{"compound": "YBi3O4Cl4", "system": "sheet", "method": "DFT-PBEsol", "remark": "doubtful: the cell and its end members may not have kept one structure", "mixing energy relative to isostructural BiOCl and YOCl sheets [meV atom⁻¹]": 6.518}
{"compound": "Y3BiO4Cl4", "system": "sheet", "method": "MACE-MPA-0 (machine-learned potential)", "remark": "doubtful: the cell and its end members may not have kept one structure", "mixing energy relative to isostructural BiOCl and YOCl sheets [meV atom⁻¹]": 2.583}